Calculated properties

The (010) surface plane of Ca<sub>2</sub>FeSbO<sub>6</sub> (P2<sub>1</sub>/c) (2 O termination above Ca) was studied in r2SCAN+U, where its occupied surface-state energy referenced to the valence band top equals 0.63 eV and its direction-averaged surface stress (tensile positive) equals 0.6 N/m.

Within r2SCAN with HSE06 band edges, a Na interstitial (Na<sub>i</sub>) in ZrO<sub>2</sub> (Pca2<sub>1</sub>) (remark: further charges may be stable) is found to have a number of unpaired spins in charge state +1 of 0.00 and a number of unpaired spins in charge state 0 of 1.

A neutral vacancy on the La sublattice (VLa) in LaAlGe (I4<sub>1</sub>md) (La-rich limit) was studied in r2SCAN meta-GGA, where its formation energy without structural relaxation equals 4.22 eV.

F at the O position (FO) in Ba<sub>4</sub>Hf<sub>3</sub>O<sub>10</sub> (I4/mmm) (crystallographic site 4e at (0, 0, 0.21), synthesis conditions most favoring the defect) was studied in r2SCAN with HSE06 band edges, where its ΔH<sub>f</sub> (E<sub>F</sub> = E<sub>VBM</sub> + E<sub>g</sub>/2) equals -1.01 eV.

Within r2SCAN with HSE06 band edges, N at the O position (NO) in YScO<sub>2</sub>(O<sub>2</sub>) (Cm) (2a site at x = 0.78, y = 0, z = 0.66, in equilibrium with the competing phases the host would decompose into) is found to have a defect formation energy of the +1 charge state for E<sub>F</sub> at the valence band edge of 2.34 eV, a defect formation energy of the 0 charge state for E<sub>F</sub> at the valence band edge of 4.37 eV and a defect formation energy of the -1 charge state for E<sub>F</sub> at the valence band edge of 6.86 eV.

Zn<sub>3</sub>Se<sub>2</sub>S (Cc) was studied in r2SCAN meta-GGA, where its convex hull distance ΔE<sub>hull</sub> equals 5 meV atom⁻¹, its energy of cohesion equals 2.96 eV per atom and its density equals 4.94 g/cm3.

Within HSE06 hybrid DFT, interstitial Li in LiMg2RuH7 (P63/mmc) (remark: further charges may be stable) is found to have a charge-state transition level (+/0) referenced to the VBM of 4.28 eV and a charge-state transition level (+/0) under the CBM of 0.26 eV.

Ni on Sc's site in BiSc(BO3)2 (R-3) (in the growth that favours it most) was studied in r2SCAN with HSE06 band edges, where its defect formation energy of the +1 charge state for E<sub>F</sub> at the valence band edge equals 0.17 eV, its defect formation energy of the 0 charge state for E<sub>F</sub> at the valence band edge equals 1.19 eV, its defect formation energy of the -1 charge state for E<sub>F</sub> at the valence band edge equals 2.27 eV, its defect formation energy of the -2 charge state for E<sub>F</sub> at the valence band edge equals 7.09 eV and its defect formation energy of the -3 charge state for E<sub>F</sub> at the valence band edge equals 11.61 eV.

The (100) surface plane of La<sub>2</sub>Pt<sub>4</sub>CuSi<sub>3</sub> (P-4m2) (LaPt<sub>2</sub>CuSi termination above LaPt<sub>2</sub>Si<sub>2</sub>) was studied in r2SCAN meta-GGA, where its WF equals 3.7 eV.

The (100) surface of Yb2MgS4 (Fd-3m) (ending in half a plane of Mg over Yb2S4, from the bulk band edges) was studied in r2SCAN meta-GGA, where its VBM depth below vacuum equals 5.8 eV.

Si at the Sc position neighboring a vacancy on the O sublattice (SiSc–VO) in bixbyite Sc<sub>2</sub>O<sub>3</sub> was studied in r2SCAN meta-GGA, where its metastable charge-state transition level (+/0) referenced to the VBM equals 3.99 eV, its metastable charge-state transition level (0/-) referenced to the VBM equals 3.90 eV, its metastable charge-state transition level (-/2-) referenced to the VBM equals 4.58 eV and its metastable charge-state transition level (2-/3-) referenced to the VBM equals 4.24 eV.

The (010) surface of SrLaI4 (C2/c) (ending in 2 I over Sr) was studied in r2SCAN+rVV10, where its change in distance of the outermost I atoms from the slab midplane on relaxation equals -0.02 angstrom.